DFT results

r2SCAN+D4 run on Zn8WP8Se7S16 (Cm), no spin finished: volume per atom = 21.4 Å^3/atom
RPA, on RPBE's structures run on (10-10) CuSb surface (P63/mmc), sites: 1 finished: RPA adsorption energy of H = 0.63 eV
r2SCAN run on Fe13Pt3 (Pm-3m) finished: bulk modulus B = 193 GPa
r2SCAN run on IrNb15S32 (P1) finished: calculated energy band gap = 0.00 eV
derived from a search for surface states (r2SCAN+rVV10) run on Ag2Al2Se3S (C2) (remark: may differ on a face or cut of like energy) finished: surface-to-bulk band gap ratio (semilocal DFT) = 90 %
r2SCAN+rVV10 run on ordered PbTe0.2S0.8 (R-3m) finished: volume per atom = 27.7 Å^3/atom
r2SCAN run on GdCuAl4 (Cmcm) finished: formation energy per atom = -0.40 eV atom⁻¹
r2SCAN run on BaNiAl4 (Cmcm) finished: magnetic moment = 0.00 μB/atom
r2SCAN+rVV10 run on (001) PbSbO2I surface (I4mm) (remark: may be polar) finished: specific surface energy = 0.54 J m⁻²
r2SCAN+U run on V2Mo2O11 (R-3m) finished: shear elastic modulus = 29 GPa, Young's modulus of elasticity = 75 GPa
HSE06 run on W(N3)6 (P-3) finished: calculated energy band gap = 2.73 eV
r2SCAN run on BiTaO4 (Pnna) finished: high-frequency dielectric constant ε_∞ (r2SCAN) = 5.35
RPBE run on (0001) SrCuBi surface (P63/mmc) finished: non-dissociative O2 adsorption energy with the RPBE functional = -3.62 eV
r2SCAN run on (110) MgHf3 surface (Pm-3m) finished: specific surface energy = 1.94 J m⁻²
r2SCAN+D4 run on Ta3Te4Se2 (C2/m) finished: E_exf per unit area = 20.6 meV Å⁻²
r2SCAN+rVV10 run on Th5PSe4 (I4/mmm) finished: density ρ = 9.71 g/cm^3, energy relative to the most stable decomposition products = 18 meV atom⁻¹, atomization energy per atom = 6.36 eV atom⁻¹, density of states at the Fermi level = 0.64 per eV per atom
HSE06 run on orthorhombic LaCrO3 finished: calculated energy band gap = 4.42 eV; vs lab value: band gap = 3.21 eV (powder)
PBEsol run on ThCu4Au (F-43m) finished: shear elastic modulus = 47 GPa, Young's modulus of elasticity = 128 GPa
r2SCAN0 run on Sr23Ca8HoO32 (P4/mmm) finished: volume per atom = 16.0 Å^3/atom
PBEsol run on NiAs-type ScTe (P63/mmc) finished: shear elastic modulus = 38 GPa, Young's modulus of elasticity = 96 GPa
r2SCANh run on Sr16TiGe15O48 (Fm-3m), no spin finished: formation energy per atom = -2.52 eV atom⁻¹
RPBE run on (10-2) CoNi3Si4 surface (P21/m), no spin finished: WF = 4.91 eV
r2SCAN run on Sr2CdWO6 (P21/c) finished: electron polaron level depth (E_CBM − ε_pol) = 1.48 eV, electron self-trapping energy = 0.54 eV
r2SCAN run on Pd6InBi (P4/mmm) finished: magnetic moment = 0.00 μB/atom
r2SCAN run on Nb2Cr2C3 (C2/m) finished: maximum atomic magnetic moment μ_max = 1.20 Bohr magnetons, μ_0M_s = 0.00 T, magnitude of the spin polarisation of the Fermi-level density of states = 0.00 %, energy by which FM order is favored over the best competing order = -45 meV per magnetic atom
r2SCAN run on Pd16AuSe31 (P1) finished: magnetic moment = 0.00 μB/atom
r2SCAN run on (101) Pr2NiGa12 surface (P4/nbm), no spin finished: WF = 4.19 eV
r2SCAN run on NdNi4Al (Cmmm) finished: volume per atom = 14.3 Å^3/atom
r2SCAN run on C49 ZrSi2 finished: equilibrium crystal shape (ECS) elongation = 1.1, Wulff shape flatness = 1.12, percentage of total facet area from the dominant form in the equilibrium morphology = 26 %, surface energy weighted by Wulff facet area fractions = 1.56 J m⁻², 5 nm particle formation energy = -0.451 eV atom⁻¹, sphericity Ψ of the equilibrium particle shape = 0.95
r2SCAN run on CaPdCu (Imma), (001) surface finished: specific surface energy = 1.05 J m⁻²
r2SCAN run on CaTm2S4 (Pnma) finished: density ρ = 5.25 g/cm^3, energy relative to the most stable decomposition products = -12 meV atom⁻¹; vs lab value: density = 5.25 g/cm³ (orthorhombic)
r2SCAN run on InSbO4 (Cmmm) finished: volume per atom = 12.3 Å^3/atom